1. WGeSi (I4mm): PBE (remark: doubtful: it includes the strain energy of another functional's geometry) E$_{f}$ -0.09 eV atom⁻¹